DFT results

1. Cu₃TaS₄(100) covered by CaO(100): r2SCAN+rVV10 with HSE06 band edges conduction offset (film less substrate) 1.94 eV